Calculated properties

We ran rev-vdW-DF2 on an adlayer of atomic I on Al/Rh-terminated RhAl(110) (1.01 nm² cell) and found that its work function for an areal density of 1.0 adsorbates per nm² is 4.95 eV, its average Bader charge per adsorbate at a coverage of 1.0 nm⁻² is -0.30 e, its work function for an areal density of 2.0 adsorbates per nm² is 4.97 eV, its average Bader charge per adsorbate at a coverage of 2.0 nm⁻² is -0.33 e, its work function for an areal density of 3.0 adsorbates per nm² is 4.81 eV and its average Bader charge per adsorbate at a coverage of 3.0 nm⁻² is -0.32 e.
We ran rev-vdW-DF2 on N(CH₃)₂ on Ni-terminated delta-Ni₂Si(100), cell setting b < a < c (lateral cell area: 1.05 nm²) (remark: a forced packing, past saturation) and found that its work function for an areal density of 6.7 adsorbates per nm² is 3.58 eV and its average Bader charge per adsorbate at a coverage of 6.7 nm⁻² is -0.48 e.
We ran RPBE on rescaled r2SCAN geometries on a self-supporting film (orientation (110), thickness 0.57 nm) of copper dialuminide (CuAl₂) (space group I4/mcm) (5-atomic-layer slab with two Al-terminated surfaces, each cleaved 1.35 Å above the underlying Al layer) (remark: this method missed its lab check on elements' work functions) and found that its Φ is 4.28 eV.
We ran r2SCAN+rVV10 on initially clean NiAl(110) after adsorption of 17.3 F atoms per nm² (A = 0.92 nm² per surface cell) (remark: a rebuilt layer, which a real surface needn't reach; this method missed its lab check on level shifts) and found that its electron work function is 5.43 eV and its Φ(modified) − Φ(unmodified) is 0.55 eV.
We ran r2SCAN+rVV10 on epitaxial Zn strained to the in-plane lattice of Pd(110) (2 ML) (remark: the slab's magnetism may be an artefact) and found that its electron work function is 4.55 eV, its minimum first-layer–substrate Pd distance is 2.60 angstrom, its Bader charge per atom in the first layer is 0.31 e and its unsigned Hirshfeld spin moment per atom in the outermost layer is 0.00 μ_B.
We ran rev-vdW-DF2 on SiF/Mo(110) (lateral cell area: 1.12 nm²) (remark: lies above a mixture of thinner and denser layers in rev-vdW-DF2) and found that its work function for an areal density of 5.3 adsorbates per nm² is 6.13 eV and its average Bader charge per adsorbate at a coverage of 5.3 nm⁻² is -0.22 e.
When adsorbed N atoms on the Ru/Si-terminated RuSi(110) facet, CsCl prototype (lateral cell area: 0.97 nm²) is calculated with rev-vdW-DF2 (remark: the surface itself rearranges), the work function for an areal density of 6.2 adsorbates per nm² is 5.84 eV, the average Bader charge per adsorbate at a coverage of 6.2 nm⁻² is -1.71 e, the work function for an areal density of 8.2 adsorbates per nm² is 5.86 eV, the average Bader charge per adsorbate at a coverage of 8.2 nm⁻² is -1.63 e, the work function for an areal density of 12.3 adsorbates per nm² is 5.96 eV and the average Bader charge per adsorbate at a coverage of 12.3 nm⁻² is -1.69 e.
When the Co(0001) surface with adsorbed single Co atoms (lateral cell area: 0.85 nm²) is calculated with rev-vdW-DF2 (remark: lies above a mixture of thinner and denser layers in rev-vdW-DF2), the work function for an areal density of 4.7 adsorbates per nm² is 4.49 eV, the average Bader charge per adsorbate at a coverage of 4.7 nm⁻² is 0.03 e, the work function for an areal density of 7.1 adsorbates per nm² is 4.45 eV, the average Bader charge per adsorbate at a coverage of 7.1 nm⁻² is 0.02 e, the work function for an areal density of 9.4 adsorbates per nm² is 4.64 eV and the average Bader charge per adsorbate at a coverage of 9.4 nm⁻² is 0.00 e.
When a free-standing 0.78 nm thick (111) film of RuAl (space group Pm-3m) (9 atomic layers, both faces Al-terminated, with 6.5 Cl atoms/nm² adsorbed in an ordered layer on the top face) is calculated with r²SCAN (remark: this method missed its lab check on elements' work functions), the mean work function φ (upper and lower surfaces) is 4.85 eV.
When an adlayer of atomic N on Al-terminated D023-ZrAl3(110) (lateral cell area: 1.47 nm²) is calculated with rev-vdW-DF2 (remark: the surface itself rearranges; may be far too high, as forms that rebuild the surface were set aside), the work function for an areal density of 8.2 adsorbates per nm² is 3.87 eV and the work function for an areal density of 10.2 adsorbates per nm² is 3.91 eV.
When pseudomorphic Zr on bare TiN(100) (3 monolayers) is calculated with r2SCAN+rVV10, the electron work function is 4.06 eV, the minimum first-layer–substrate N distance is 2.22 angstrom, the unsigned Hirshfeld spin moment per atom in the outermost layer is 0.44 μ_B and the ε_d − E_F (top layer) is 1.57 eV.
When EtCp/Ir(211) (lateral cell area: 1.82 nm²) is calculated with rev-vdW-DF2 (remark: a forced packing, past saturation), the work function for an areal density of 3.8 adsorbates per nm² is 3.94 eV, the average Bader charge per adsorbate at a coverage of 3.8 nm⁻² is -0.23 e, the work function for an areal density of 4.4 adsorbates per nm² is 3.72 eV and the average Bader charge per adsorbate at a coverage of 4.4 nm⁻² is -0.21 e.
When an adsorption layer of NH₃ on the (210) facet of HfSi (silicon termination, cell edges b < c < a) (lateral cell area: 1.07 nm²) is calculated with rev-vdW-DF2, the work function for an areal density of 0.9 adsorbates per nm² is 3.60 eV, the average Bader charge per adsorbate at a coverage of 0.9 nm⁻² is 0.05 e, the work function for an areal density of 1.9 adsorbates per nm² is 2.95 eV, the average Bader charge per adsorbate at a coverage of 1.9 nm⁻² is 0.02 e, the work function for an areal density of 2.8 adsorbates per nm² is 2.47 eV and the average Bader charge per adsorbate at a coverage of 2.8 nm⁻² is 0.00 e.
We ran r2SCAN+rVV10 on a pseudomorphic Ag film on the bare TiC(100) surface (1 atomic layer) and found that its electron work function is 5.01 eV, its minimum first-layer–substrate C distance is 2.26 angstrom, its Bader charge per atom in the first layer is -0.03 e, its unsigned Hirshfeld spin moment per atom in the outermost layer is 0.00 μ_B and its ε_d − E_F (top layer) is -4.10 eV.
When a self-supporting film (orientation (0001), thickness 0.48 nm) of molybdenum phosphide (MoP) (space group P6̄m2) (3-atomic-layer slab with two P-terminated surfaces) is calculated with RPBE on rescaled r2SCAN geometries (remark: this method missed its lab check on elements' work functions), the Φ is 5.39 eV.
When an adlayer of Cp on Si-terminated ZrSi2(021) (axes c < a < b) (lateral cell area: 1.53 nm²) is calculated with rev-vdW-DF2 (remark: at best metastable in rev-vdW-DF2; a forced packing, past saturation), the work function for an areal density of 6.6 adsorbates per nm² is 3.99 eV and the average Bader charge per adsorbate at a coverage of 6.6 nm⁻² is -0.63 e.
When a free-standing [100] nanowire (d = 0.42 nm) of nickel monosilicide (NiSi) (space group Pnma) (wire stoichiometry Ni₃Si₃, 6 atoms in the 1D unit cell) is calculated with r²SCAN (remark: this method missed its lab check on elements' work functions; partly reconstructed from the ideal cut; counted from a Fermi level inside its gap), the Φ is 4.60 eV.
When pseudomorphic Hf on Mo(100) (1 monolayer) is calculated with r2SCAN+rVV10 (remark: the slab's magnetism may be an artefact), the electron work function is 3.95 eV, the minimum first-layer–substrate Mo distance is 2.79 angstrom, the Bader charge per atom in the first layer is 0.70 e, the unsigned Hirshfeld spin moment per atom in the outermost layer is 0.17 μ_B and the ε_d − E_F (top layer) is 1.49 eV.
When N(CH₃)₃/Cu(111) (lateral cell area: 0.9 nm²) is calculated with rev-vdW-DF2, the work function for an areal density of 1.1 adsorbates per nm² is 3.91 eV, the average Bader charge per adsorbate at a coverage of 1.1 nm⁻² is 0.05 e, the work function for an areal density of 2.2 adsorbates per nm² is 3.36 eV and the average Bader charge per adsorbate at a coverage of 2.2 nm⁻² is 0.01 e.
When CH₂CHCH₂/Ru(0001) (lateral cell area: 1.02 nm²) is calculated with rev-vdW-DF2, the work function for an areal density of 6.9 adsorbates per nm² is 4.12 eV and the average Bader charge per adsorbate at a coverage of 6.9 nm⁻² is -0.32 e.
We ran r2SCAN+rVV10 on epitaxial Nb strained to the in-plane lattice of Mg(0001) (2 ML) and found that its electron work function is 4.19 eV, its minimum first-layer–substrate Mg distance is 3.04 angstrom, its unsigned Hirshfeld spin moment per atom in the outermost layer is 0.60 μ_B and its ε_d − E_F (top layer) is 1.00 eV.
When single Al atom on freestanding 1T-TiS₂ monolayer with two S vacancies at nearest sites on opposite faces (as adsorbed, periodic sheet model with 46 atoms) is calculated with r2SCAN+rVV10, the work function Φ from the vacuum level on the atom's side is 5.29 eV.
When an adlayer of EtCp on Co/Si-terminated CoSi(100) (1.56 nm² cell) is calculated with rev-vdW-DF2, the work function for an areal density of 0.6 adsorbates per nm² is 4.41 eV, the average Bader charge per adsorbate at a coverage of 0.6 nm⁻² is -0.59 e, the work function for an areal density of 1.3 adsorbates per nm² is 4.16 eV, the average Bader charge per adsorbate at a coverage of 1.3 nm⁻² is -0.63 e, the work function for an areal density of 1.9 adsorbates per nm² is 4.06 eV and the average Bader charge per adsorbate at a coverage of 1.9 nm⁻² is -0.65 e.
We ran rev-vdW-DF2 on a layer of adsorbed NO on Si-terminated hexagonal MoSi₂(101̄1) (lateral cell area: 1.07 nm²) (remark: the surface itself rearranges; at best metastable in rev-vdW-DF2; a structure isn't fully relaxed) and found that its work function for an areal density of 10.3 adsorbates per nm² is 6.67 eV and its average Bader charge per adsorbate at a coverage of 10.3 nm⁻² is -1.75 e.
We ran r2SCAN+rVV10 on TiN(111), with a full layer of O in the places of the next N, after adsorbing 3.2 F per nm² (0.93 nm² cell) (remark: a rebuilt layer, which a real surface needn't reach) and found that its electron work function is 5.88 eV and its Φ(modified) − Φ(unmodified) is 0.25 eV.
When bare Al(111) following nitrogen adsorption, 1.2 × 10¹⁴ cm⁻² N added (A = 0.83 nm² per surface cell) is calculated with rev-vdW-DF2//r2SCAN+rVV10 (remark: a rebuilt layer, which a real surface needn't reach; r2SCAN+rVV10 missed its lab check on level shifts), the electron work function is 4.13 eV and the Φ(modified) − Φ(unmodified) is -0.11 eV.
We ran rev-vdW-DF2 on an adsorbed layer of N(CH₃)₂ on Si-terminated NbSi₂(101̄2) (lateral cell area: 1.53 nm²) (remark: the surface itself rearranges; a forced packing, past saturation; may be far too high, as forms that rebuild the surface were set aside) and found that its work function for an areal density of 7.8 adsorbates per nm² is 3.27 eV and its average Bader charge per adsorbate at a coverage of 7.8 nm⁻² is -0.70 e.
When an adsorbed layer of NH on Si-terminated Mo₃Si(110) (lateral cell area: 1.35 nm²) is calculated with rev-vdW-DF2, the work function for an areal density of 8.9 adsorbates per nm² is 2.66 eV and the average Bader charge per adsorbate at a coverage of 8.9 nm⁻² is -1.25 e.
We ran RPBE on rescaled PBEsol geometries on a self-supporting film (orientation (110), thickness 0.8 nm) of cobalt aluminide (CoAl) (space group Pm3̄m) (slab of 4 atomic layers, ordered H adlayer (8.9 atoms/nm²) on the top surface) (remark: this method missed its lab check on elements' work functions) and found that its mean work function φ (upper and lower surfaces) is 4.62 eV.
We ran rev-vdW-DF2 on Si-terminated NiSi₂(111) with an adlayer of Cl atoms (lateral cell area: 1.15 nm²) (remark: the surface itself rearranges; may be far too high, as forms that rebuild the surface were set aside) and found that its work function for an areal density of 12.2 adsorbates per nm² is 5.50 eV, its average Bader charge per adsorbate at a coverage of 12.2 nm⁻² is -0.66 e, its work function for an areal density of 13.0 adsorbates per nm² is 5.49 eV and its average Bader charge per adsorbate at a coverage of 13.0 nm⁻² is -0.66 e.
When atomic I adsorbed on Al-terminated γ-TiAl(110) (lateral cell area: 1.37 nm²) is calculated with rev-vdW-DF2, the work function for an areal density of 0.7 adsorbates per nm² is 4.48 eV, the average Bader charge per adsorbate at a coverage of 0.7 nm⁻² is -0.71 e, the work function for an areal density of 2.2 adsorbates per nm² is 4.70 eV, the average Bader charge per adsorbate at a coverage of 2.2 nm⁻² is -0.70 e, the work function for an areal density of 3.7 adsorbates per nm² is 4.71 eV and the average Bader charge per adsorbate at a coverage of 3.7 nm⁻² is -0.69 e.
When the Si-terminated (021) surface of C49-TiSi₂ (indexed with a < c < b) with a layer of adsorbed H atoms (lateral cell area: 1.36 nm²) is calculated with rev-vdW-DF2, the work function for an areal density of 0.7 adsorbates per nm² is 4.88 eV, the average Bader charge per adsorbate at a coverage of 0.7 nm⁻² is -0.62 e, the work function for an areal density of 2.2 adsorbates per nm² is 4.73 eV, the average Bader charge per adsorbate at a coverage of 2.2 nm⁻² is -0.62 e, the work function for an areal density of 3.7 adsorbates per nm² is 4.57 eV and the average Bader charge per adsorbate at a coverage of 3.7 nm⁻² is -0.63 e.